DFT results

Within DFT (r2SCAN), a Zn atom (neighbours O at 1.97, 2.01, 2.04 and 2.09 Å; H at 1.81 Å; nearest metal Ga at 2.97 Å; 1.81 Å from the defect) at interstitial H (charge -1; as H on metal; nearest metals Zn at 1.8 Å, Zn at 2.0 Å, Ga at 2.0 Å, Ga at 2.8 Å and Zn at 3.1 Å) in amorphous InGaZnO4 (cooled at 3 K/ps) (remark: such values missed their lab check; a learned potential made the glass; usually not the lowest form at this charge; the sign means little, as η is near 1) is found to have a quadrupole coupling C_Q of ⁶⁷Zn of 6.7 MHz and a field-gradient asymmetry η of 0.99.
Within PBEsol ΔSCF on r2SCAN+rVV10 geometries, a Si atom (in C2H6NSi; bonded to H, N and C, and to O of the surface) of the adsorbed product of the step O-SiH(NMe2)2* → O-SiH(NMeCH2)* + HNMe2 (earlier: SiH(NMe2)3 binds at O-H and loses NMe2 as HNMe2) on amorphous SiO2 with 4.1 OH per nm² (coverage 0.69 per nm²) (remark: not checked against measurements; one small patch, and a learned potential made the glass; the surface is metastable, as it has a lower form; the product may have lower forms) is found to have a core-level Si 2p3/2 binding-energy shift (relative to Si bonded to H and 3 N in gaseous SiH(NMe2)3) of 1.51 eV.
[MoCl₂(OH)(H₂O)₃] in water (octahedral, S = 3/2) was studied in B3LYP-D4/C-PCM with no outer waters, where its shortest bond length from Mo to Cl equals 2.451 Å, its longest bond length from Mo to Cl equals 2.458 Å, its bond length from Mo to hydroxide equals 2.017 Å, its shortest bond length from Mo to water equals 2.181 Å and its longest bond length from Mo to water equals 2.245 Å.
Within optB88-vdW//rev-vdW-DF2, MoBr₄ on Mo(110) (remark: the same calculation in rev-vdW-DF2 missed its lab check; some starts fell apart, so it may be short-lived) is found to have an adsorption energy (negative if bound) of -6.23 eV and a formation energy (against Mo(s), HBr(g) and H2(g)) of -7.40 eV.
an unsupported (011) nanosheet comprising 3 cationic layers of antipolar Pbca-HfO₂ (orientation given in the axes of a 10.0 × 5.2 × 5.0 Å cell, both faces clean) was studied in r2SCAN+rVV10 (remark: not checked against measurements), where its energy of the crystal that it was cut from relative to the bulk monoclinic (P21/c) phase equals 24.0 meV per cation.
Co(acac)2 adsorbed on Si-terminated CoSi2(111) precovered with 4.0 Si per nm² (1.49 nm² cell, acac: acetylacetonate) was studied in RPBE//rev-vdW-DF2 (remark: the same calculation in rev-vdW-DF2 missed its lab check on clean surfaces), where its adsorption energy (negative if bound) equals 0.08 eV.
the fragmentation of gas-phase AgCl(C₂H₄)⁺ to C₂H₄⁺ and neutral AgCl was studied in ωB97M-V//ωB97X-D3(BJ) (remark: not checked against measurements), where its dissociation energy at 0 K equals 1.88 eV.
Within vdW-DF2, SiCl4 adsorbed on Ru(0001), with a quarter layer of O in hcp hollows (2×2) (coverage 0.99 per nm², intact) (remark: not checked against measurements; at best metastable, as a reacted form is lower in r2SCAN+rVV10) is found to have an adsorption energy (negative if bound) of -0.48 eV.